DFT results

[GGA-PBEsol] Sr2NF [R-3m]: computed E_g = 1.58 eV
[WC] PbSnSSe [#10]: computed E_g = 0.00 eV
[PBEsol+DMFT] TiPtS2Se2 [#164], at 6 GPa: computed E_g = 0.00 eV
[HSE] VPd [Pmma], -0.75% uniaxial strain along [100]: computed E_g = 0.00 eV
[evGW@r2SCAN] Ag2HgCl2Br2 [#5], +3.38% shear strain between [001] and [010]: computed E_g = 3.59 eV
[HSE] intermetallic ZrNb3 [#225]: computed E_g = 0.00 eV [measured: Zr0.25Nb0.75 (alloy): band gap = 0 eV (metallic, no gap)]
[HISS] intermetallic Pd5Pt [#123]: computed E_g = 0.00 eV
[HSE] Cs5CuO2Te [#123]: computed E_g = 1.92 eV